Simulation summary

r2SCAN predicts that La2PdCu3Sn4 (space group P-4m2, no. 115) has a spectral extent of optical hyperbolicity of 0.00 eV and a mean interband ε″ (800–2500 nm) of 29.